DFT results

We ran r2SCAN meta-GGA on a strontium dopant on a potassium site (Sr(K)) in KLaO₂ (potassium lanthanum oxide) in P6₃/mmc, no. 194 (1 in every 8 substituted) and found that its energy of substitution is 0.32 eV.
We ran HISS on neutral antisite palladium on the phosphorus sublattice (Pd(P)) in BaPdP (barium palladium phosphide) in P2₁3, no. 198 (periodic cell with 24 atoms) and found that its near-Fermi-level density of states (DOS, window half-width ≈ 0.4 eV) is 0.337 states/eV per atom.
We ran HSE06 hybrid DFT on intermetallic CoPt₂ in I4/mmm, no. 139 and found that its magnetization M is 0.90 Bohr magnetons per atom.
We ran r2SCAN meta-GGA on Ru4TaNb3C6 in P1 and found that its mean Nb–neighbor distance (5 nearest neighbors) is 2.236 Å.
When the (001) surface of TiGeO4 in P21/c (9.8 Å film) is calculated with r2SCAN meta-GGA, the calculated electronic band gap is 2.41 eV.
We ran AM05 on a Sr₆Sb₃O₂(101) slab in I4/mmm, no. 139 (4.9 Å thick layer) (remark: doubtful) and found that its work function φ is 2.36 eV.
We ran GGA-PBEsol on a ThPo₂Br₂(001) slab in C2/m, no. 12 (13.5 Å thick layer) and found that its E_vac − E_CBM is 4.85 eV.
When a (101̄0)-oriented surface of ScAl₅N₆ (scandium aluminum nitride) in P31m, no. 157 (14.3 Å thick layer) is calculated with HSE06 hybrid DFT, the valence band maximum below the vacuum level is 6.66 eV.
When a tantalum dopant on an aluminum site (Ta(Al)) in AlScO₃ perovskite (1 in every 8 substituted) is calculated with optB88-vdW, the net μ_spin per cell is 2 μ_B.
When La₂OS₂ in Ibam, no. 72 is calculated with DD-RSH-CAM, the calculated width of the largest electronic gap close to E_F is 2.271 eV and the calculated energy gap between occupied and unoccupied states is 2.271 eV.
We ran DFT-LDA on S substituting for Te (next to 3 La, 1 Sc and 2 Y) in La3Y2ScTe6 in P-1 (1 in 18) (remark: doubtful: it includes the strain energy of another functional's geometry) and found that its energy of substitution is -1.49 eV.
When intermetallic La₂YNi in Pnma, no. 62 is calculated with GGA-PBEsol, the lattice parameter along the a axis is 6.932 Å, the lattice parameter b is 10.03 Å and the c is 6.287 Å.
When a (110)-oriented surface of La₃AgO₆ (lanthanum silver oxide) in P2/m, no. 10 (9.5 Å thick layer) is calculated with r2SCAN meta-GGA, the E_vac − E_CBM is 4.24 eV.
We ran MACE-MPA-0 (machine-learned potential) on CoCu3 in C2/m and found that its atomic volume is 11.7 Å^3/atom.
When an intermetallic MnFe₃(110) slab in P4/mmm, no. 123 (7.8 Å thick layer) is calculated with WC, the magnetization M is 1.96 Bohr magnetons per atom.
We ran vdW-DF3-opt1 on the (100) surface of Cs2PtH4 in P42/mnm (9.1 Å film) and found that its E_vac − E_CBM is 1.57 eV.
We ran DFT-LDA on an AgYOSe(112̄0) slab in R3̄m, no. 166 (7.9 Å thick layer) (remark: doubtful: it includes the strain energy of another functional's geometry) and found that its surface formation energy is 0.76 J/m².
We ran optPBE-vdW on a (100) surface slab of intermetallic ZrMo₄ (≈7-Å-thick layer, film plane {210} in the underlying cubic frame, outermost Mo exchanged for Nb) (remark: doubtful) and found that its near-Fermi-level density of states (DOS, window half-width ≈ 0.2 eV) is 1.026 states/eV per atom.
We ran GGA-PBEsol on RaCa2As2 in P-3m1 and found that its second-order elastic constant C33 is 53.95 GPa, its second-order elastic constant C44 is 29.07 GPa, its Poisson's ratio (Voigt–Reuss–Hill average) is 0.265, its longitudinal sound speed in the polycrystalline material is 3.805 km s⁻¹, its v_t (polycrystal) is 2.153 km s⁻¹ and its Debye temperature from elastic constants is 221.9 K.
We ran DD-RSH-CAM on RbYIn₂Cl₆ (rubidium yttrium indium chloride) in R3, no. 146 and found that its calculated width of the largest electronic gap close to E_F is 5.453 eV and its calculated energy gap between occupied and unoccupied states is 5.453 eV.
We ran GGA-PBEsol on a carbon dopant on a nitrogen site (C(N)) (site 5 of 8) in HfW₃Mo₄N₈ (hafnium tungsten molybdenum nitride) in Pm, no. 6 (12.5% C-doped) and found that its near-Fermi-level density of states (DOS, window half-width ≈ 0.4 eV) is 0.371 states/eV per atom.
We ran HSE06 hybrid DFT on a (101̄0) surface slab of HfRhAs (hafnium rhodium arsenide) (~11 Å thick, indexed on the ordered crystal's axes, outermost Hf replaced by Ti) and found that its calculated electronic band gap is 0.00 eV.
We ran r2SCAN meta-GGA on the (11-20) surface of HfV3In2C2 in P3m1 (4.6 Å film) and found that its surface formation energy is 2.03 J/m².
We ran HSE06 hybrid DFT on a (101)-oriented surface of Ti₄NbGe₃ (titanium niobium germanide) in I4/mcm, no. 140 (11.3 Å thick layer) (remark: doubtful: it includes the strain energy of another functional's geometry) and found that its surface formation energy is 1.91 J/m².
When an intermetallic RhCo(110) slab in P4/mmm, no. 123 (9.2 Å thick layer) is calculated with BEEF-vdW, the surface formation energy is 2.17 J/m².
When a palladium dopant on a cobalt site (Pd(Co)) (next to 10 Co and 2 Fe) in intermetallic FeCo₅ in P6̄2m, no. 189 (1 in every 30 substituted) is calculated with GGA-PBEsol, the lattice parameter along the a axis is 4.284 Å, the c is 4.020 Å, the average bond length at the dopant site (12 nearest neighbors) is 2.515 Å and the volume change per atom is 1.388 %.
When a (100)-oriented surface of SrO₃ (strontium oxide) in Aea2, no. 41 (8.8 Å thick layer) is calculated with HSE06 hybrid DFT, the calculated electronic band gap is 4.30 eV.
We ran r2SCAN meta-GGA on intermetallic WRuCo₂ in P4/mmm, no. 123 and found that its lattice parameter along the a axis is 3.645 Å and its c is 3.692 Å.
When a (101̄0)-oriented surface of MgSc₂N (magnesium scandium nitride) in P6₃/mmc, no. 194 (5.5 Å thick layer) is calculated with PET-OMAD-S (machine-learned potential), the surface formation energy is 1.30 J/m².
We ran HSE06 hybrid DFT on a neutral H interstitial in GeCr2VSe6 in R3 (40-atom cell) and found that its near-Fermi-level density of states (DOS, window half-width ≈ 0.4 eV) is 0.125 states/eV per atom, its electron spin polarization in an energy window around E_F is -37.30 % and its net μ_spin per cell is 29 μ_B.
We ran GGA-PBEsol on Ni substituting for Ir in B2 IrAl in Pm-3m (1 in 16) (remark: doubtful) and found that its energy of substitution is 0.65 eV.
We ran HSE06 hybrid DFT on a (101̄0)-oriented surface of ScGaAl₂O₆ (scandium gallium aluminum oxide) in P3̄m1, no. 164 (8.2 Å thick layer) and found that its E_vac − E_CBM is 3.15 eV.